{"formula": "Pca2_1 HfO2 (001) slab in vacuum (6 cation layers)", "case": "polar axis c, 1×2 cell, with 1 × (F⁻ added on the positive face and O replaced by F on the negative face) per 52 Å² cell", "xc": "r²SCAN+rVV10", "remark": "not checked against measurements; includes the effect of the field from its faces' net charge", "surface excess energy per unit area, averaged over the top and bottom surfaces and referenced to the crystal and free HF and H2O at 0 K [J/m2]": 1.846, "E − E_ref (ref.: bulk monoclinic P21/c with isolated HF and H2O at 0 K) [meV per cation]": 547.9}